compound & symmetry & system & functional & volume [Å³ per atom] \\
\hline
SnGeSi6 & P3m1 & SL with (m, n) = (1, 1) & DFT (PBEsol) & 22.0 \\
Zn3S2Se & R3 & - & DFT (PBEsol) & 20.3 \\